Computed values

one Se atom on free-standing monolayer h-BN with a four-atom hole (one B and its three neighbours), at the transition state for passing through by r²SCAN+rVV10 (remark: bonds of the sheet break open) -> highest harmonic vibrational frequency of the guest (sheet fixed) 351 1/cm, ω_harm of the guest (2nd highest mode, fixed sheet) 288 1/cm
gaseous Ti(NEt2)4, name: tetrakis(diethylamido)titanium by binary-encounter-Bethe (BEB) theory on Hartree-Fock orbitals with an ωB97M-V threshold (remark: not checked against measurements) -> peak total electron-impact ionisation cross-section 55.5 Å², incident electron energy at maximum ionization cross section 76 eV
In dangling bond (backed by two P and one O) with added OH near the interface of Al2O3 on In-terminated InP(001), bottom cation-terminated (001) InP/Al₂O₃ interface #2, site 0.3 Å into InP by hybrid DFT (HSE06) (remark: one site in one model; the passivant also bonds to other atoms) -> total spin magnetization in charge state 0 0.00 μB
the reactant complex of the gas-phase oxidative addition Ru(PhEt) + SiHCl3 → RuH(SiCl3)(PhEt), triplet; PhEt: ethylbenzene by r²SCAN-D4//ωB97X-D3(BJ) (ωB97X-V for some structures) (remark: not checked against measurements) -> enthalpy at 298 K with respect to the infinitely separated reactants -18.0 kJ mol⁻¹
hexagonal Mo1 Te2 in P6₃/mmc, 2H by r²SCAN+rVV10 -> QTAIM atomic charge of Te surrounded by 3 Mo -0.32 e, QTAIM atomic charge of Mo surrounded by 6 Te 0.64 e
amorphous ZrSiO₄ network, one triplet O2 molecule, at one cell's bottleneck, in a ring of 2 Zr, 4 Si and 6 O atoms, centred 1.7 Å from the nearest atom of the undisturbed glass, closest contact O to O 2.41 Å by transition-state theory on r²SCAN+rVV10 (remark: not checked against measurements; a learned potential made the glass; the search can miss sites where the gas takes an electron or reacts; uncertain by an order of magnitude or more; a real film may be far more permeable) -> cell-specific log10 permeability (mol/(m s Pa), dilute gas, T = 25 °C) -50.1, cell-specific log10 permeability (mol/(m s Pa), dilute gas, T = 200 °C) -37.3, cell-specific log10 permeability (mol/(m s Pa), dilute gas, T = 400 °C) -30.8, cell-specific log10 permeability (mol/(m s Pa), dilute gas, T = 900 °C) -24.1
the gas-phase dissociation Ni(dmae)2⁺ → Ni(dmae) + dmae⁺ (rearranged), dmae: 2-dimethylaminoethoxo by ωB97M-V//ωB97X-D3(BJ) (remark: not checked against measurements) -> energy of dissociation at 0 K 2.68 eV
baddeleyite-type HfO₂, scandium incorporated on the hafnium sublattice neighboring niobium incorporated on the hafnium sublattice, charge +1, spin 1/2, about C1 symmetry, nucleus: Hf with 7 O at 2.03 to 2.23 Å, 2.15 Å from the atom with the most spin by PBEsol on HSE06 geometries (remark: the isotropic part lacks core polarization) -> A_iso(¹⁷⁷Hf) -12.6 MHz, dipolar ¹⁷⁷Hf hyperfine coupling constant T (A∥ = a_iso + 2T) -0.34 MHz
OH adsorbed on Mo(110) precovered with 1.8 CH2CHCHCH2 per nm², 1.12 nm² cell by rev-vdW-DF2 (remark: the layer has a lower arrangement that the search missed) -> nearest surface Mo distance from adsorbate O 2.11 Å, O–H bond length in the adsorbate 0.97 Å
an α-In2Se3-type monolayer of Al2Se2Te (Se-Al-Se-Al-Te from the bottom), the polar form is the one with its fourfold metal below, uniform polarization reversal at fixed lattice, starting with the fourfold metal below and sixfold above, s is the path length over all atoms by r²SCAN+rVV10 (remark: not checked against measurements) -> height of the middle anion above the metals' mean at s = 4.67 Å -0.37 Å
amorphous In-Ga-Zn oxide (In:Ga:Zn = 2:1:3), O atom (bonded to 3 In and 1 Ga; 3.58 Å from the defect) at interstitial H (charge +1; as a hydroxyl; nearest metals Ga at 2.2 Å, Zn at 2.4 Å, Zn at 2.6 Å, Ga at 2.9 Å and In at 2.9 Å) by DFT (r2SCAN) (remark: such values missed their lab check; a learned potential made the glass) -> ¹⁷O C_Q 2.21 MHz, quadrupole asymmetry parameter η 0.88
free-standing (110) thin film of cubic zinc blende ZnO (space group F-43m), 10 cation layers thick, indexing cell 4.5 × 4.5 × 4.5 Å, surface cell 2×2, H₂O coverage per face: 3 per 58 Å² by r²SCAN+rVV10 (remark: not checked against measurements) -> in-plane surface stress τ in the direction of the 6.43 Å cell vector (positive in tension) 2.44 N/m, surface stress perpendicular to the 6.43 Å cell edge (tensile positive) -0.17 N/m, abs. shear surface stress (along the 6.43 Å cell axis) 0.00 N/m